DFT results

Q: What does DFT (r2SCAN) give for tellurium replacing selenium in a sheet of Ta2BSe2 (site fraction 1/14)?
A: The length of lattice vector a is 3.389 Å, the vertical distance between the top and bottom atoms is 6.163 Å, the mean dopant–neighbour distance over the 3 closest atoms is 2.808 Å and the change in the in-plane area per atom is 0.384 %.

Q: What does DFT (r2SCAN) give for Nb2CuSi2 (Immm, #71)?
A: The length of lattice vector a is 3.693 Å, the unit cell dimension b is 5.152 Å, the c is 7.622 Å, the density ρ is 6.996 g/cm3, the average nearest-neighbour interatomic distance is 2.454 Å and the minimum atomic pair distance r_min is 2.307 Å.

Q: What does DFT-PBEsol give for fluorine replacing nitrogen in CuBC4N4 (P-43m, #215) (site fraction 1/16)?
A: The length of lattice vector a is 5.374 Å, the average distance from the dopant site to its nearest neighbor is 1.313 Å and the lattice volume change on a per-atom basis is 0.179 %.

Task: estimate the DFT (r2SCAN) result for iodine replacing tellurium in MgCd2HgTe4 (I-4, #82) (site fraction 1/16).
Answer: length of lattice vector a 6.614 Å, c 13.03 Å, mean dopant–neighbour distance over the 4 closest atoms 3.136 Å and lattice volume change on a per-atom basis 1.859 %

Q: What does DFT (r2SCAN) give for oxygen replacing nitrogen (site 3 of 4) in InAl2N2P (Cm, #8) (site fraction 1/12)?
A: The length of lattice vector a is 12.78 Å, the unit cell dimension b is 3.502 Å, the c is 8.288 Å, the mean dopant–neighbour distance over the 4 closest atoms is 2.118 Å and the lattice volume change on a per-atom basis is 0.840 %.

Q: What does DFT (r2SCAN) give for SrAlO3 (Pm-3m, #221)?
A: The length of lattice vector a is 3.797 Å, the density ρ is 4.932 g/cm3, the average nearest-neighbour interatomic distance is 2.056 Å and the mean nearest-neighbour (NN) distance of strontium for a coordination number of 12 is 2.685 Å.

Q: What does DFT-PBEsol give for strontium replacing barium in BaSnO3 (Imma, #74) (site fraction 1/6)?
A: The length of lattice vector a is 5.810 Å, the unit cell dimension b is 8.201 Å, the c is 5.834 Å, the mean dopant–neighbour distance over the 12 closest atoms is 2.881 Å and the lattice volume change on a per-atom basis is -0.805 %.

Q: What does DFT (r2SCAN) give for As substituting for Ge in HfPtGe (Pnma) (1 in 8)?
A: The length of lattice vector a is 6.621 Å, the unit cell dimension b is 3.963 Å, the c is 7.662 Å, the mean dopant–neighbour distance over the 9 closest atoms is 2.713 Å and the lattice volume change on a per-atom basis is 0.161 %.

Task: estimate the DFT (r2SCAN) result for YScCTe (P6_3mc, #186).
Answer: length of lattice vector a 3.733 Å and c 13.52 Å

Task: estimate the DFT (r2SCAN) result for O substituting for N in Hf2GeN (P63/mmc) (1 in 8).
Answer: length of lattice vector a 3.249 Å, c 13.28 Å, mean dopant–neighbour distance over the 6 closest atoms 2.293 Å and lattice volume change on a per-atom basis 0.030 %

Task: estimate the DFT (r2SCAN) result for cadmium replacing gallium in ZnGa2SiAs4 (I-42m, #121) (site fraction 1/10).
Answer: length of lattice vector a 5.657 Å, c 11.16 Å, mean dopant–neighbour distance over the 4 closest atoms 2.584 Å and lattice volume change on a per-atom basis 0.992 %

Task: estimate the DFT-PBEsol result for carbon replacing nitrogen (site 1 of 5) in Hf2TiV2N5 (R3m, #160) (site fraction 1/20).
Answer: length of lattice vector a 3.059 Å, c 36.67 Å, mean dopant–neighbour distance over the 6 closest atoms 2.170 Å and lattice volume change on a per-atom basis 0.663 %

Q: What does DFT (r2SCAN) give for chromium replacing aluminum in L21 TaCo2Al (site fraction 1/8)?
A: The length of lattice vector a is 5.923 Å, the mean dopant–neighbour distance over the 8 closest atoms is 2.570 Å and the lattice volume change on a per-atom basis is 0.123 %.

Measurements on Ni2B (I4/mcm) find a = 4.98, c = 4.24 Å (CuAl2 type (C16)) and a density of 8.03 g/cm³ (X-ray).
Q: What does DFT (r2SCAN) give for Ni2B (I4/mcm, #140)?
A: The length of lattice vector a is 4.924 Å, the c is 4.221 Å, the density ρ is 8.322 g/cm3, the average nearest-neighbour interatomic distance is 2.111 Å and the mean nearest-neighbour (NN) distance of boron for a coordination number of 10 is 2.112 Å.

Task: estimate the DFT (r2SCAN) result for Ge5Se2Te3 (Cm, #8).
Answer: length of lattice vector a 7.674 Å, unit cell dimension b 4.092 Å and c 16.79 Å

Task: estimate the DFT (r2SCAN) result for La2Au3Ga5 (P-4m2).
Answer: length of lattice vector a 4.348 Å and c 11.11 Å

Task: estimate the DFT-PBEsol result for a (010)-oriented slab of YPd6Zn5 (film thickness ca. 12 Å, Miller indices {110} referred to the underlying tetragonal lattice).
Answer: length of lattice vector a 4.066 Å, unit cell dimension b 7.083 Å, average nearest-neighbour interatomic distance 2.641 Å and vertical distance between the top and bottom atoms 10.64 Å

Task: estimate the DFT (r2SCAN) result for Fe3Co4Ga (P4/mmm, #123).
Answer: length of lattice vector a 4.014 Å and c 5.693 Å

Q: What does DFT-PBEsol give for a (001)-oriented slab of La3Pt2Cu4 (approximately 8 Å in thickness, {10-11}-oriented with respect to the parent hexagonal axes)?
A: The length of lattice vector a is 4.267 Å, the unit cell dimension b is 10.79 Å, the average nearest-neighbour interatomic distance is 2.669 Å and the vertical distance between the top and bottom atoms is 5.867 Å.

Task: estimate the DFT (r2SCAN) result for tin replacing germanium (site 6 of 7) in Ge7S2Se2Te3 (Cm, #8) (site fraction 1/28).
Answer: length of lattice vector a 7.732 Å, unit cell dimension b 4.018 Å, c 23.02 Å, mean dopant–neighbour distance over the 6 closest atoms 3.082 Å and lattice volume change on a per-atom basis 0.729 %

Q: What does DFT (r2SCAN) give for CoPt3 (P4/mmm, #123)?
A: The length of lattice vector a is 2.729 Å, the c is 7.707 Å, the density ρ is 18.63 g/cm3, the average nearest-neighbour interatomic distance is 2.652 Å and the minimum atomic pair distance r_min is 2.626 Å.

Q: What does DFT (r2SCAN) give for cadmium replacing mercury (site 1 of 2) in Hg2GeTe4 (I-4, #82) (site fraction 1/10)?
A: The length of lattice vector a is 6.176 Å, the c is 12.33 Å, the mean dopant–neighbour distance over the 4 closest atoms is 2.869 Å and the lattice volume change on a per-atom basis is -0.021 %.

Task: estimate the DFT-PBEsol result for V8O19Br (Cm, #8).
Answer: length of lattice vector a 10.64 Å, unit cell dimension b 7.116 Å and c 11.26 Å

Task: estimate the DFT-PBEsol result for AlBN2 (P3m1, #156).
Answer: length of lattice vector a 2.851 Å, c 4.665 Å, density ρ 3.327 g/cm3, average nearest-neighbour interatomic distance 1.641 Å and mean nearest-neighbour (NN) distance of aluminum for a coordination number of 4 1.823 Å